Q: What does DFT-PBEsol give for Pt2Bi3Sb [R-3, No. 148]?
A: The cell length a is 9.286 Å, the lattice constant c is 11.85 Å, the ρ is 12.82 g/cm3, the average nearest-neighbor distance is 2.740 Å and the smallest interatomic separation is 2.729 Å.